{"formula": "initially clean Al(100) with 18.9 F atoms added per nm²", "case": "recoil ejection of F from the surface, F atom 0.01 Å below the topmost atom, with 1 F-Al bond to the surface, recoil along the outward surface normal, 1.27 nm² cell, 0 K", "xc": "r2SCAN meta-GGA", "F–Al bond length to the surface before the recoil [Å]": 1.64, "net Bader charge of the kicked fluorine atom prior to recoil [e]": -0.84, "mean Bader charge ⟨q_Al⟩ of its bonding partners before the recoil [e]": 2.54}